Q: What does r²SCAN+rVV10 give for gold on the antimony site (Au_Sb) in tetradymite-type Sb2SeTe2 (R-3m) (substituted fraction x = 1/14)?
A: The substitution energy is 1.18 eV.

Q: What does PET-OMat-S (machine-learned potential) give for Ge substituting for S (site 4 of 5) in ZnS (Cm) (1 in 20)?
A: The substitution energy is 3.86 eV.

Task: estimate the r²SCAN result for tin on the gallium site (Sn_Ga) in rock salt GaTe (substituted fraction x = 1/27).
Answer: substitution energy 0.27 eV

Q: What does GGA-PBEsol give for selenium on the phosphorus site (Se_P) in Pt2BaP (I41/amd) (substituted fraction x = 1/8)?
A: The substitution energy is 0.20 eV.